Computed values

Crystal, Space group, Functional, Calculated band gap Eg [eV]
Cs3Mg3BrCl8, Cm, PBEsol+D3(BJ), 4.78